Crystal, Space group, System, Theory, Strain normal to the (110) plane [%]
Al1 Ga2 N1 Sb2, "I-4m2, No. 119", "biaxial ε∥ = +2%, (110) plane", GGA-PBE, -2.453